1. Si at the Σ11 (113)[1-10] symmetric tilt grain boundary in fcc Ir, substituting for Ir, 8.16 solute atoms per nm²: LAK + Landauer transport (remark: the same calculation in r2SCAN missed its lab check on pure metals' clean boundaries; the solute changed the boundary's structure; may not be converged) specific resistance added to the clean boundary's 0.472 fΩ m², specific resistance 0.770 fΩ m², mean electron reflection probability 60.7 %, Landauer conductance per area 0.7882 ×10¹⁵ S/m²